First-principles data

When the gas-phase reaction SiI(CH3)3 → Si(CH2)(CH3)2 + HI is calculated with PBE0-D3(BJ)//ωB97M-V (remark: the same calculation in ωB97M-V missed its lab check on main-group barriers; the saddle lies below the separated products), the activation enthalpy at 298 K (one step) is 279.7 kJ/mol.

When the gas-phase reaction between SiCl4 and SiCl2 yielding the insertion product Si2Cl6 is calculated with ωB97M-V//ωB97X-D3(BJ) (remark: this method missed its lab check on activation energies), the activation enthalpy at 298 K (from separated reactants, singlet path) is 57.1 kJ/mol.